ZnAu₂InBa [I4̄m2, No. 119] by MACE-MPA-0 (machine-learned potential) → G_Hill 15.56 GPa, Hill-averaged Young's modulus 42.14 GPa, single-crystal elastic constant C11 63.30 GPa, single-crystal elastic constant C12 34.19 GPa, single-crystal elastic constant C13 43.77 GPa, single-crystal elastic constant C33 67.51 GPa
Ru4AlGe3 [Im-3m] by PET-OMAD-S (machine-learned potential) → G_Hill 91.93 GPa, Hill-averaged Young's modulus 241.3 GPa, highest zone-center phonon frequency of the computed cell 315.4 1/cm, ΔE_mix vs. Pm3̄m RuAl and Pm3̄m RuGe -42.21 meV per atom, Hill-averaged Poisson ratio 0.313, longitudinal wave velocity of the polycrystalline aggregate 5.768 km s⁻¹
InTiHf [P4/nmm, No. 129] by HISS → calculated band-gap energy 0.00 eV
Cd₃Se₂Te [P3m1, No. 156], (0001) in-plane biaxial strain of -1.5% by HSE06 → wavenumber of the lowest-lying optical phonon at the Brillouin zone centre (negative if imaginary) 19.85 1/cm